First-principles data

scotlandite (lead sulfite), electrons
functional: r2SCAN + spin-orbit coupling
maximum power factor divided by relaxation time at 300 K with a Seebeck coefficient magnitude of at least 100 μV/K: 12 ×10¹⁰ W/(m K² s)

SrC2O4·H2O (P-1), holes
functional: r2SCAN + spin-orbit coupling
remark: The holes are so heavy that they may hop rather than move in bands, which the calculation assumes
Seebeck coefficient α for a doping density of 1e+18/cm³ at 300 K: 764 μV/K
Seebeck coefficient α for a doping density of 1e+19/cm³ at 300 K: 566 μV/K
Seebeck coefficient α for a doping density of 1e+20/cm³ at 300 K: 368 μV/K
Seebeck coefficient α for a doping density of 1e+21/cm³ at 300 K: 174 μV/K

Cu2 Ge1 Hg1 S2 Se2 (Fmm2)
functional: r2SCAN + spin-orbit coupling
remark: The undoped crystal's own electrons and holes change the coefficient by 10 μV/K or more up to 10¹⁸ per cm³ at 300 K, up to 10¹⁹ at 600 K and up to 10²⁰ at 900 K, and the second set's often at heavier doping and lower temperature too. Those values, of which some even have their sign reversed, hang on the gap, and on giving electrons and holes the same relaxation time. r2SCAN usually makes a gap too narrow. HSE06 gives these bands a gap of 0.81 eV
ni at 300 K: 1.2e+17 cm⁻³
ni at 600 K: 2.7e+18 cm⁻³
ni at 900 K: 1.1e+19 cm⁻³

S4 Si1 Zn2 (I-42m), electrons
functional: HSE06 + spin-orbit coupling
Seebeck coefficient α for a doping density of 1e+18/cm³ at 600 K: -462 μV/K
Seebeck coefficient α for a doping density of 1e+19/cm³ at 600 K: -268 μV/K
Seebeck coefficient α for a doping density of 1e+20/cm³ at 600 K: -122 μV/K
Seebeck coefficient α for a doping density of 1e+21/cm³ at 600 K: -85 μV/K

La2SiO4(CN2) (P-1)
functional: DFT-r2SCAN
dNN(C–N): 1.22 Å
dNN(Si–O): 1.60 Å
dNN(La–O): 2.33 Å

DyPtSb (F-43m), at 300 K
functional: DFT-r2SCAN
phonon frequency below which 50% of the heat is carried for a grain size of 100 nm: 71 cm⁻¹
phonon frequency below which 90% of the heat is carried for a grain size of 100 nm: 143 cm⁻¹

NbOBr3 (niobium oxytribromide) (P-421m), for T = 300 K
functional: r2SCAN+rVV10
median speed of the phonons responsible for heat conduction along the hardest heat-flow direction: 1.1 km s⁻¹
median lifetime of heat-carrying phonons along the direction of lowest thermal conductivity: 7.7 ps

Sr2Zr7O16 (R-3)
functional: DFT-r2SCAN
high-frequency dielectric constant: 4.48
lattice contribution to the static dielectric constant: 15.9
real part of the refractive index: 2.12
birefringence: 0.038
reflectivity below the band gap: 0.128
electronic polarizability: 40.9 Å³ per formula unit

HoAlO3 (Pnma), at 300 K
functional: DFT-r2SCAN
phonon frequency below which 50% of the heat is carried for a grain size of 100 nm: 86 cm⁻¹
phonon frequency below which 90% of the heat is carried for a grain size of 100 nm: 419 cm⁻¹

InZr3N2 (P63/mmc)
functional: DFT-r2SCAN
λe-ph: 0.69
relative contribution of the three lowest phonon branches to λ: 5 %
critical temperature for superconductivity: 6.4 K
Tc (anisotropic): 7.3 K
Tc^McMillan: 7.2 K
critical temperature Tc estimated with the Allen–Dynes equation: 7.4 K

Ba1 Li1 P1 (P63/mmc), holes
functional: r2SCAN + spin-orbit coupling
Seebeck coefficient α for a doping density of 1e+18/cm³ at 600 K: 592 μV/K
Seebeck coefficient α for a doping density of 1e+19/cm³ at 600 K: 397 μV/K
Seebeck coefficient α for a doping density of 1e+20/cm³ at 600 K: 218 μV/K
Seebeck coefficient α for a doping density of 1e+21/cm³ at 600 K: 96 μV/K

Ba1 Bi2 Mg1 Sr1 (Cmc21), for T = 300 K
functional: r2SCAN+rVV10
lattice thermal conductivity along the a axis: 2.2 W m⁻¹ K⁻¹
κL along b: 1.3 W m⁻¹ K⁻¹
c-axis phonon thermal conductivity kph: 1.2 W m⁻¹ K⁻¹

ZnGaAlF6 (P312)
functional: DFT-r2SCAN
mean force-constant self-term for Zn: 185 N/m
mean force-constant self-term for Ga: 24 N/m
mean force-constant self-term for Al: 379 N/m
mean force-constant self-term for F: 129 N/m

AgHgSbSe2 (P21/m)
functional: r2SCAN + spin-orbit coupling
remark: The undoped crystal's own electrons and holes change the coefficient by 10 μV/K or more up to 10¹⁸ per cm³ at 300 K, up to 10¹⁹ at 600 K and up to 10²⁰ at 900 K, and the second set's often at heavier doping and lower temperature too. Those values, of which some even have their sign reversed, hang on the gap, and on giving electrons and holes the same relaxation time. r2SCAN usually makes a gap too narrow. HSE06 gives these bands a gap of 0.33 eV
relaxation-time-normalized electrical conductivity of the undoped crystal at 300 K: 0.033 ×10¹⁸ per Ω m s
relaxation-time-normalized electrical conductivity of the undoped crystal at 600 K: 1.0 ×10¹⁸ per Ω m s
relaxation-time-normalized electrical conductivity of the undoped crystal at 900 K: 4.4 ×10¹⁸ per Ω m s

Fe1 O6 V2 (C2/c)
functional: r2SCAN+U
remark: without LO-TO splitting
highest phonon wavenumber at q = 0 (without LO–TO splitting): 951 cm⁻¹

BaTaNbS6 (P3)
functional: r2SCAN+rVV10 and r2SCAN
most intense Raman peak: 122 cm⁻¹
percentage of the total Raman spectral area in the strongest line: 23
scattering efficiency of the strongest Raman line: 6800 ×10⁻⁹ per cm per sr
Raman scattering efficiency dS/dΩ summed over all modes: 30000 ×10⁻⁹ per cm per sr
isotropic average of the electronic dielectric tensor: 8.37